Calculated properties

formula	system	theory	remark	result
a-Si₃N₄ surface model with 4.3 NH₂ sites and 4.3 NH sites per nm²	etch step (*N)2(*NH)Si(NH2) + HF(g) + NH3(g) → (*N)(*NH)SiF(NH2) + *NH + NH3(g) (HF breaking the Si-N back bond (to *N), with NH3 as the proton's relay), Si site with initial Si-N bond lengths of 1.71, 1.71, 1.81 and 1.85 Å, cleavage of the 1.81 Å bond, 1.16 nm² surface cell	transition-state theory on RPBE//r2SCAN+rVV10	r2SCAN+rVV10 missed its lab check on barriers; a lower path may exist; a proton is already shared or passed in the adsorbed state; its edge-sharing tetrahedra may be unusually reactive; one patch of a glass that a learned potential made; one site of one small amorphous model; the surface is metastable, as it has a lower form	log10 of the rate constant of crossing the barrier in s⁻¹ (from the adsorbed state, 25 °C) -24.8; log10 of the rate constant of crossing the barrier in s⁻¹ (from the adsorbed state, 250 °C) -8.3; log10 of the rate constant of crossing the barrier in s⁻¹ (from the adsorbed state, 600 °C) 0.6
2×1-reconstructed Ge(001), otherwise H-terminated	reaction Ga(CH3)2* + H* → GaCH3* + CH4(g) (elimination from an adsorbed fragment; the group's CH3 leaves with the other site's H) at the two atoms of one dimer (Ge-Ga(CH3)2 and Ge-H), slab model with a 2.56 nm² lateral cell	transition-state theory on HSE06-D3(BJ)//r2SCAN+rVV10	not checked against measurements	log10 of the rate constant of crossing the barrier in s⁻¹ (300 °C) -3.1; log10 of the rate constant of crossing the barrier in s⁻¹ (400 °C) -0.8; log10 of the rate constant of crossing the barrier in s⁻¹ (500 °C) 0.9
α-cristobalite SiO₂(101) at a hydroxyl coverage of 4.9 nm⁻² (one OH per silanol Si)	reaction O-H* + SiH3(NEt2) → O-SiH3* + HNEt2 (first ligand exchange), simulation box cross-sectional area: 1.63 nm2	transition-state theory on r2SCAN+rVV10	this method missed its lab check on barriers	log10 of the rate constant of crossing the barrier in s⁻¹ (from the adsorbed state, 100 °C) 7.3; log10 of the rate constant of crossing the barrier in s⁻¹ (from the adsorbed state, 200 °C) 8.3; log10 of the rate constant of crossing the barrier in s⁻¹ (from the adsorbed state, 300 °C) 8.9; log10 of the rate constant of crossing the barrier in s⁻¹ (from the adsorbed state, 400 °C) 9.4
a-Ta₂O₅ with 4.7 OH/nm²	reaction O-AlEt2* + H2O → O-AlEt(OH)* + C2H6 (co-reactant's ligand exchange; following O-H* + AlEt3 → O-AlEt2* + C2H6; the grafted Al is bonded to one O and one OH of the surface), slab model with a 1.27 nm² lateral cell	transition-state theory on ωB97M-V//r2SCAN+rVV10	r2SCAN+rVV10 missed its lab check on barriers; a lower path may exist; one patch of a glass that a learned potential made	log10 of the rate constant of crossing the barrier in s⁻¹ (from the adsorbed state, 400 °C) 4.9
hydroxylated α-Al₂O₃(0001) with 15.3 bridging OH per nm²	reaction O-H* + O-Ta(NMe2)4* → (O)2Ta(NMe2)3* + HNMe2 (later ligand exchange; following O-H* + Ta(NMe2)5 → O-Ta(NMe2)4* + HNMe2; the grafted Ta is bonded to one O of the surface), simulation box cross-sectional area: 1.37 nm2	transition-state theory on r2SCAN+rVV10	this method missed its lab check on barriers; a lower path may exist	log10 of the rate constant of crossing the barrier in s⁻¹ (100 °C) 6.7; log10 of the rate constant of crossing the barrier in s⁻¹ (200 °C) 8.0; log10 of the rate constant of crossing the barrier in s⁻¹ (300 °C) 8.9; log10 of the rate constant of crossing the barrier in s⁻¹ (400 °C) 9.5
hydroxylated h-La₂O₃(0001) with 10.0 OH/nm²	reaction O-H* + O-Zr(NMe2)3* → (O)2Zr(NMe2)2* + HNMe2 (later ligand exchange; following O-H* + Zr(NMe2)4 → O-Zr(NMe2)3* + HNMe2; the grafted Zr is bonded to one O and two OH of the surface), slab model with a 1.20 nm² lateral cell	transition-state theory on RPBE//r2SCAN+rVV10	r2SCAN+rVV10 missed its lab check on barriers	log10 of the rate constant of crossing the barrier in s⁻¹ (100 °C) 11.4; log10 of the rate constant of crossing the barrier in s⁻¹ (200 °C) 11.7; log10 of the rate constant of crossing the barrier in s⁻¹ (300 °C) 11.9; log10 of the rate constant of crossing the barrier in s⁻¹ (400 °C) 12.0
Si(100)-(2×1), with one H on each dimer atom	etch step (*Si)SiBr3 + Br(g) → *Si• + SiBr4(g) (Br• breaking the last Si-Si back bond; once the site has reacted with 2 HBr), 1.18 nm² cell	transition-state theory on HSE06-D3(BJ)//r2SCAN+rVV10	this method missed its lab check on barriers; a barrierless path may exist; its electronic state is in doubt; semilocal DFT tends to lower or remove radicals' barriers; the path was followed in a higher electronic state	log10 of the rate constant of crossing the barrier in s⁻¹ (from the adsorbed state, 25 °C) -2.4; log10 of the rate constant of crossing the barrier in s⁻¹ (from the adsorbed state, 250 °C) 3.9; log10 of the rate constant of crossing the barrier in s⁻¹ (from the adsorbed state, 600 °C) 7.2
clean GaSb(110)	reaction Te (adatom) + Sb (top layer) → Te (top layer) + Sb (adatom) (an adatom's exchange into the top layer), 1.58 nm² cell	transition-state theory on r2SCAN+rVV10	not checked against measurements	log10 of the rate constant of crossing the barrier in s⁻¹ (400 °C) 7.6; log10 of the rate constant of crossing the barrier in s⁻¹ (550 °C) 8.5; log10 of the rate constant of crossing the barrier in s⁻¹ (700 °C) 9.2
otherwise clean AlSb(110)	reaction C2H5* + H* → C2H6(g) (recombinative desorption) at two top atoms that face each other across a trough (Al-C2H5 and Sb-H), 1.61 nm² cell	transition-state theory on ωB97M-V//r2SCAN+rVV10	r2SCAN+rVV10 missed its lab check on barriers	log10 of the rate constant of crossing the barrier in s⁻¹ (400 °C) 3.4; log10 of the rate constant of crossing the barrier in s⁻¹ (550 °C) 5.1; log10 of the rate constant of crossing the barrier in s⁻¹ (700 °C) 6.3
hydroxylated β-Ga₂O₃(010) with 5.8 terminal and 5.8 bridging OH/nm²	reaction O-H* + Ga(tBu)3 → O-Ga(tBu)2* + isobutane (first ligand exchange), slab model with a 1.37 nm² lateral cell	transition-state theory on ωB97M-V//r2SCAN+rVV10	r2SCAN+rVV10 missed its lab check on barriers; a lower path may exist	log10 of the rate constant of crossing the barrier in s⁻¹ (from the adsorbed state, 100 °C) -1.0; log10 of the rate constant of crossing the barrier in s⁻¹ (from the adsorbed state, 200 °C) 2.0; log10 of the rate constant of crossing the barrier in s⁻¹ (from the adsorbed state, 300 °C) 3.9; log10 of the rate constant of crossing the barrier in s⁻¹ (from the adsorbed state, 400 °C) 5.3
a-HfOF₂	ligand transfer F* + AlCl(CH3)2 → Cl* + AlF(CH3)2, which hands Cl to a top Hf atom (originally bonded to 6 F), periodic surface cell, 1.39 nm² in area	transition-state theory on r2SCAN+rVV10	this method missed its lab check on barriers; a lower path may exist; one site of one small amorphous model; the barrier may be largely the molecule's release from another site; the products lie above the transition state	log10 of the rate constant of crossing the barrier in s⁻¹ (from the adsorbed state, 150 °C) -0.9; log10 of the rate constant of crossing the barrier in s⁻¹ (from the adsorbed state, 250 °C) 1.5; log10 of the rate constant of crossing the barrier in s⁻¹ (from the adsorbed state, 350 °C) 3.1
bare wurtzite ZnO(10-10)	reaction H2O → OH* + H* (dissociative adsorption), simulation box cross-sectional area: 1.34 nm2	transition-state theory on r2SCAN+rVV10	this method missed its lab check on barriers; a higher saddle may lie on the way; a lower path may exist	log10 of the rate constant of crossing the barrier in s⁻¹ (from the adsorbed state, 100 °C) 6.5; log10 of the rate constant of crossing the barrier in s⁻¹ (from the adsorbed state, 200 °C) 8.0; log10 of the rate constant of crossing the barrier in s⁻¹ (from the adsorbed state, 300 °C) 8.9; log10 of the rate constant of crossing the barrier in s⁻¹ (from the adsorbed state, 400 °C) 9.6
otherwise clean InP(111)A-2×2	reaction AsH2C(CH3)3(g) + Cl* → AsHC(CH3)3* + HCl(g) (exchange with a surface group; the molecule's H atom bonds to the surface group's Cl atom, and the rest of the molecule stays on the surface) at a surface In atom, a neighbouring P bears H, 1.80 nm² cell	transition-state theory on rev-vdW-DF2//r2SCAN+rVV10	not checked against measurements; the products lie above the transition state	log10 of the rate constant of crossing the barrier in s⁻¹ (from the adsorbed state, 400 °C) 4.1; log10 of the rate constant of crossing the barrier in s⁻¹ (from the adsorbed state, 550 °C) 5.7; log10 of the rate constant of crossing the barrier in s⁻¹ (from the adsorbed state, 700 °C) 6.8
(110) face of GaP, otherwise bare	reaction C2H5* + H* → C2H6(g) (recombinative desorption) at two top atoms that face each other across a trough (Ga-C2H5 and P-H), simulation box cross-sectional area: 1.25 nm2	transition-state theory on r2SCAN+rVV10	this method missed its lab check on barriers	log10 of the rate constant of crossing the barrier in s⁻¹ (400 °C) 4.5; log10 of the rate constant of crossing the barrier in s⁻¹ (550 °C) 6.0; log10 of the rate constant of crossing the barrier in s⁻¹ (700 °C) 7.1
clean Cu(111)	reaction NMe2* → NMe* + CH3* (ligand's decomposition on a metal; following HNMe2 → NMe2* + H), slab model with a 0.88 nm² lateral cell	transition-state theory on rev-vdW-DF2//r2SCAN+rVV10	not checked against measurements	log10 of the rate constant of crossing the barrier in s⁻¹ (100 °C) -9.6; log10 of the rate constant of crossing the barrier in s⁻¹ (200 °C) -4.8; log10 of the rate constant of crossing the barrier in s⁻¹ (300 °C) -1.6; log10 of the rate constant of crossing the barrier in s⁻¹ (400 °C) 0.6
otherwise clean Si₀.₅Ge₀.₅(001)-2×1	reaction Cl* + H* → HCl(g) (recombinative desorption) at the two atoms of one dimer (Si-Cl and Si-H), slab model with a 2.46 nm² lateral cell	transition-state theory on rev-vdW-DF2//r2SCAN+rVV10	r2SCAN+rVV10 missed its lab check on barriers; a lower path may exist; one random arrangement of the alloy; the saddle may be that of another motion	log10 of the rate constant of crossing the barrier in s⁻¹ (400 °C) -4.2; log10 of the rate constant of crossing the barrier in s⁻¹ (600 °C) 0.2; log10 of the rate constant of crossing the barrier in s⁻¹ (800 °C) 3.0; log10 of the rate constant of crossing the barrier in s⁻¹ (1000 °C) 4.9
otherwise uncovered (110) surface of GaAs	reaction Cl* + H* → HCl(g) (recombinative desorption) at two bonded surface atoms (Ga-Cl and As-H), slab model with a 1.35 nm² lateral cell	transition-state theory on ωB97M-V//r2SCAN+rVV10	r2SCAN+rVV10 missed its lab check on barriers	log10 of the rate constant of crossing the barrier in s⁻¹ (400 °C) 1.4; log10 of the rate constant of crossing the barrier in s⁻¹ (550 °C) 3.5; log10 of the rate constant of crossing the barrier in s⁻¹ (700 °C) 5.0
SnO₂(110) (rutile, fluorinated, F coverage 9.3 nm⁻²)	ligand transfer F* + Hhfac → hfac* + HF, which hands hfac to a top Sn atom (originally bonded to 5 O and 1 F), periodic surface cell, 1.29 nm² in area	transition-state theory on rev-vdW-DF2//r2SCAN+rVV10	r2SCAN+rVV10 missed its lab check on barriers; a lower path may exist; sensitive to the slab's thickness; the products lie above the transition state	log10 of the rate constant of crossing the barrier in s⁻¹ (from the adsorbed state, 150 °C) 1.4; log10 of the rate constant of crossing the barrier in s⁻¹ (from the adsorbed state, 250 °C) 3.5; log10 of the rate constant of crossing the barrier in s⁻¹ (from the adsorbed state, 350 °C) 4.9
hydroxylated bixbyite In₂O₃(111) surface with a bridging OH density of 3.4 nm⁻²	reaction O-InMe2* + O3 → O-InMe(CH2-OOOH)* (oxidant's insertion; following O-H* + InMe3 → O-InMe2* + CH4; the grafted In is bonded to one O and one OH of the surface), slab model with a 1.78 nm² lateral cell	transition-state theory on r2SCAN+rVV10	not checked against measurements; a higher saddle may lie on the way; a lower path may exist; one determinant describes ozone poorly	log10 of the rate constant of crossing the barrier in s⁻¹ (from the adsorbed state, 300 °C) 7.2; log10 of the rate constant of crossing the barrier in s⁻¹ (from the adsorbed state, 400 °C) 8.2
clean (2×2)-reconstructed GaN(000-1) with gallium adatoms	reaction B(C2H5)3(g) → B(C2H5)2* + C2H5* (dissociative adsorption; B(C2H5)2 goes to the N rest atom and C2H5 to the Ga adatom) at an adatom and the nearest rest atom (bare Ga and bare N), slab model with a 1.05 nm² lateral cell	transition-state theory on r2SCAN+rVV10	this method missed its lab check on barriers	log10 of the rate constant of crossing the barrier in s⁻¹ (from the adsorbed state, 700 °C) 11.2; log10 of the rate constant of crossing the barrier in s⁻¹ (from the adsorbed state, 900 °C) 11.6; log10 of the rate constant of crossing the barrier in s⁻¹ (from the adsorbed state, 1100 °C) 11.8
TiN(111), with a full layer of NH in the places of the next N	reaction N-H* + GaMe3 → N-GaMe2* + CH4 (first ligand exchange), slab model with a 0.93 nm² lateral cell	transition-state theory on r2SCAN+rVV10	this method missed its lab check on barriers	log10 of the rate constant of crossing the barrier in s⁻¹ (from the adsorbed state, 100 °C) 0.7; log10 of the rate constant of crossing the barrier in s⁻¹ (from the adsorbed state, 200 °C) 3.3; log10 of the rate constant of crossing the barrier in s⁻¹ (from the adsorbed state, 300 °C) 4.9; log10 of the rate constant of crossing the barrier in s⁻¹ (from the adsorbed state, 400 °C) 6.0
hydroxylated anatase-phase TiO₂ (001), terminal OH site density 4.7 per nm²	reaction O-Ti(OiPr)3* → O-TiH(OiPr)2* + Me2C=O (β-hydride elimination; following O-H* + Ti(OiPr)4 → O-Ti(OiPr)3* + iPrOH; the grafted Ti is bonded to one O and one OH of the surface), slab model with a 1.28 nm² lateral cell	transition-state theory on RPBE//r2SCAN+rVV10	not checked against measurements; the saddle may be that of another motion	log10 of the rate constant of crossing the barrier in s⁻¹ (100 °C) -17.7; log10 of the rate constant of crossing the barrier in s⁻¹ (200 °C) -11.2; log10 of the rate constant of crossing the barrier in s⁻¹ (300 °C) -6.9; log10 of the rate constant of crossing the barrier in s⁻¹ (400 °C) -3.9
ZnF₂(110)	ligand transfer F* + BBr3 → Br* + BFBr2, which hands Br to a top Zn atom (originally bonded to 5 F), periodic surface cell, 1.65 nm² in area	transition-state theory on HSE06-D3(BJ)//r2SCAN+rVV10	r2SCAN+rVV10 missed its lab check on barriers; a higher saddle may lie on the way; a lower path may exist; the products lie above the transition state	log10 of the rate constant of crossing the barrier in s⁻¹ (from the adsorbed state, 150 °C) 8.6; log10 of the rate constant of crossing the barrier in s⁻¹ (from the adsorbed state, 250 °C) 9.5; log10 of the rate constant of crossing the barrier in s⁻¹ (from the adsorbed state, 350 °C) 10.1